amorphous In-Ga oxide (In:Ga = 3:1), O atom (bonded to 3 In; 3.90 Å from the defect) at interstitial H (charge -1; as a hydroxyl; nearest metals Ga at 2.3 Å, In at 2.7 Å, In at 2.8 Å, In at 2.9 Å and In at 3.1 Å) by r2SCAN meta-GGA (remark: such values missed their lab check; a learned potential made the glass; metals trap two of the electrons, and in HSE06 such forms are almost never as stable as charge +1; includes a lasting rearrangement of the glass) => ¹⁷O quadrupolar coupling constant C_Q -3.34 MHz, EFG tensor asymmetry 0.86
amorphous In-Ga oxide (In:Ga = 1:5), O atom (bonded to 3 Ga; 3.30 Å from the defect) at an O vacancy holding one H (charge +1; as H on metal; the missing O was bonded to 1 In and 2 Ga; nearest metals Ga at 2.0 Å, In at 2.1 Å, Ga at 3.0 Å, Ga at 3.1 Å and Ga at 3.6 Å) by r2SCAN meta-GGA (remark: such values missed their lab check; a learned potential made the glass) => ¹⁷O quadrupolar coupling constant C_Q 5.99 MHz, EFG tensor asymmetry 0.56
a-InGaZnO4 obtained at a quenching rate of 270 K ps⁻¹, O atom (bonded to 2 Ga and 1 Zn; 2.05 Å from the defect) at interstitial H (charge +1; as a hydroxyl; nearest metals Zn at 2.6 Å, In at 2.6 Å, In at 2.7 Å, Zn at 2.9 Å and Ga at 3.2 Å) by HSE06 on r2SCAN geometries (remark: such values missed their lab check; a learned potential made the glass; includes a lasting rearrangement of the glass; the sign means little, as η is near 1) => ¹⁷O quadrupolar coupling constant C_Q 4.37 MHz
amorphous InZnO_x (In/Zn = 1/5), O atom (bonded to 4 Zn; 3.04 Å from the defect) at an O vacancy (charge 0; the missing O was bonded to 4 Zn; nearest metals Zn at 1.6 Å, Zn at 1.8 Å, Zn at 1.8 Å, Zn at 2.2 Å and Zn at 2.7 Å) by r2SCAN meta-GGA (remark: such values missed their lab check; a learned potential made the glass; it may ionize in a larger cell) => ¹⁷O quadrupolar coupling constant C_Q -3.52 MHz, EFG tensor asymmetry 0.54
amorphous In-Ga-Zn-O (In:Ga:Zn = 5:1:3), O atom (bonded to 3 In and 1 Ga; 3.31 Å from the defect) at interstitial H (charge -1; as H on metal; nearest metals Zn at 1.7 Å, Zn at 1.9 Å, In at 2.3 Å, Ga at 2.4 Å and Zn at 3.1 Å) by HSE06 on r2SCAN geometries (remark: such values missed their lab check; a learned potential made the glass; usually not the lowest form at this charge) => ¹⁷O quadrupolar coupling constant C_Q 4.86 MHz
amorphous InGaO_x (In/Ga = 2/1), O atom (bonded to 3 In and 1 Ga at 1.92 to 2.43 Å), melt-quench model no. 4, without defects by r2SCAN with semicore states (remark: such values missed their lab check; a learned potential made the glass) => ¹⁷O quadrupolar coupling constant C_Q 2.08 MHz
amorphous In-Ga-Zn-O (In:Ga:Zn = 2:1:2), O atom (bonded to 2 In, 1 Ga and 1 Zn; 3.42 Å from the defect) at an O vacancy holding one H (charge -1; as H on metal; the missing O was bonded to 3 In and 1 Zn; nearest metals In at 1.8 Å, In at 2.2 Å, Zn at 2.2 Å, In at 2.3 Å and Zn at 3.7 Å) by r2SCAN meta-GGA (remark: such values missed their lab check; a learned potential made the glass; it may ionize in a larger cell; metals trap two of the electrons, and in HSE06 such forms are almost never as stable as charge +1) => ¹⁷O quadrupolar coupling constant C_Q -2.24 MHz, EFG tensor asymmetry 0.18
amorphous Ga2O3, O atom (bonded to 4 Ga; 2.59 Å from the defect) at an O vacancy holding two H (charge +2; as one H on metal and a hydroxyl; the missing O was bonded to 3 Ga; nearest metals Ga at 1.7 Å, Ga at 2.1 Å, Ga at 2.9 Å, Ga at 3.3 Å and Ga at 3.4 Å) by r2SCAN meta-GGA (remark: such values missed their lab check; a learned potential made the glass) => ¹⁷O quadrupolar coupling constant C_Q 2.80 MHz, EFG tensor asymmetry 0.12
amorphous In-Ga-Zn-O (In:Ga:Zn = 1:3:6), O atom (bonded to 2 Ga and 1 Zn; 3.74 Å from the defect) at interstitial H (charge +1; as a hydroxyl; nearest metals Ga at 2.5 Å, Zn at 2.6 Å, In at 3.0 Å, Zn at 3.0 Å and Zn at 3.1 Å) by HSE06 on r2SCAN geometries (remark: such values missed their lab check; a learned potential made the glass) => ¹⁷O quadrupolar coupling constant C_Q 5.52 MHz
amorphous GaZnO_x (Ga/Zn = 1/5), O atom (bonded to 1 Ga and 3 Zn; 2.90 Å from the defect) at an O vacancy (charge +2; the missing O was bonded to 2 Ga and 1 Zn; nearest metals Ga at 2.1 Å, Zn at 2.6 Å, Zn at 3.0 Å, Ga at 3.3 Å and Zn at 3.4 Å) by HSE06 on r2SCAN geometries (remark: such values missed their lab check; a learned potential made the glass; the sign means little, as η is near 1) => ¹⁷O quadrupolar coupling constant C_Q -3.12 MHz
amorphous In-Ga-Zn-O (In:Ga:Zn = 4:2:3), O atom (bonded to 1 In and 3 Zn; 3.74 Å from the defect) at an O vacancy (charge 0; the missing O was bonded to 1 In, 1 Ga and 1 Zn; nearest metals Ga at 1.7 Å, Zn at 1.9 Å, In at 2.4 Å, Zn at 3.0 Å and Zn at 3.5 Å) by LAK on r2SCAN geometries (remark: such values missed their lab check; a learned potential made the glass; the sign means little, as η is near 1) => ¹⁷O quadrupolar coupling constant C_Q -2.05 MHz
amorphous In-Ga oxide (In:Ga = 1:2), O atom (bonded to 2 In and 1 Ga; 2.88 Å from the defect) at an O vacancy holding one H (charge +1; as H on metal; the missing O was bonded to 1 In and 2 Ga; nearest metals Ga at 1.9 Å, In at 2.2 Å, Ga at 2.3 Å, Ga at 3.1 Å and Ga at 3.7 Å) by r2SCAN meta-GGA (remark: such values missed their lab check; a learned potential made the glass) => ¹⁷O quadrupolar coupling constant C_Q 6.02 MHz, EFG tensor asymmetry 0.23